First-principles data

compound; symmetry; case; method; result
ScGa2In3N6; C2/m; +3% uniaxial strain along [001]; DFT (r2SCAN); "first-shell Ga bond distance (max.) 2.231 angstrom; average lateral strain -0.701 %"
Ga; Cmce; -; DFT (PBE); first-shell Ga bond distance (max.) 2.835 angstrom
InGa2Al3N6; Cm; +1.5% uniaxial strain along [100]; DFT (PBEsol); "first-shell Ga bond distance (max.) 1.981 angstrom; average lateral strain -0.378 %"
ordered In0.8Ga0.2Sb; #44; under uniaxial strain of -2.4% in the [001] direction; DFT (r2SCAN); "first-shell Ga bond distance (max.) 2.714 angstrom; average lateral strain 0.852 %"
ordered In0.4Ga0.6As; #44; -; DFT (r2SCAN); first-shell Ga bond distance (max.) 2.486 angstrom
In2GaAlAs4; #6; +2% isotropic strain within the (001) plane; DFT (PBE); "first-shell Ga bond distance (max.) 2.585 angstrom; out-of-plane strain ε_⊥ for the (001) orientation -1.285 %"
InGaO3; Cm; -3% biaxial strain in the (100) plane; DFT (PBE); "first-shell Ga bond distance (max.) 2.184 angstrom; out-of-plane strain ε_⊥ for the (100) orientation 5.557 %"
InGa3Al2N6; #8; +1.5% isotropic strain within the (010) plane; DFT (PBEsol); "first-shell Ga bond distance (max.) 2.007 angstrom; out-of-plane strain ε_⊥ for the (010) orientation -0.934 %"